First-principles data

DFT (r2SCAN) predicts that ordered AlP0.5As0.5 (P-4m2, #115) has a lowest q = 0 optical phonon frequency ν_opt (minus sign if imaginary) of 131.0 cm⁻¹, an isotropic average of the lattice thermal conductivity tensor at 300 K of 65.17 W/m-K, a κph(300 K) perpendicular to the c axis of 70.02 W/m-K, a c-axis component of the lattice thermal conductivity tensor at 300 K of 55.48 W/m-K and an average κL at 300 K (isotopically pure) of 65.17 W/m-K.

HISS gives intermetallic Pt4Zn (I4/m, #87) a lowest q = 0 optical phonon frequency ν_opt (minus sign if imaginary) of 99.43 cm⁻¹.

hybrid DFT (HSE06) predicts that Y3Al2InN6 (C2/m) has a lowest q = 0 optical phonon frequency ν_opt (minus sign if imaginary) of -317.8 cm⁻¹.

revPBE0+SOC predicts that CsNaCdSnS4 (I-4, #82) has a lowest q = 0 optical phonon frequency ν_opt (minus sign if imaginary) of 54.21 cm⁻¹.

PET-OMAD-S (machine-learned potential) predicts that HfSeH2 (Pmn21) (+2% uniaxial strain along [100], other dimensions held) has a lowest q = 0 optical phonon frequency ν_opt (minus sign if imaginary) of 91.99 cm⁻¹.

PET-OMat-S (machine-learned potential) predicts that tantalum niobium molybdenum phosphide (Ta2Nb2MoP5) (P-6m2, #187) has a lowest q = 0 optical phonon frequency ν_opt (minus sign if imaginary) of 82.37 cm⁻¹.

PET-OMAD-S (machine-learned potential) gives vanadium palladium silicide (VPdSi2) (P4/mmm, #123) a lowest q = 0 optical phonon frequency ν_opt (minus sign if imaginary) of 52.10 cm⁻¹.

DFT (PBEsol) predicts that Mg2Pb2SSe3 (P3m1, #156) (at the lattice parameters of Mg2Cd2SSe3) has a lowest q = 0 optical phonon frequency ν_opt (minus sign if imaginary) of -35.44 cm⁻¹.